## Si [Fd-3m], interstitial helium atom at a 90° Shockley partial dislocation, Burgers vector 1/6⟨112⟩, line along ⟨110⟩, glide plane (111), core structure: glide set, with the single-period reconstruction, one defect per 15.4 Å of line
r²SCAN results
nearest-neighbor distance of He at the dislocation core, charge state 0: 2.48 Å
net atomic charge of He at the dislocation core from Löwdin population analysis, charge state 0: 0.04 e
lowest-energy site to core center distance (q = 0): 1.0 Å
Voronoi excess volume, before segregation, of its most favourable core site at charge 0: 2.0 %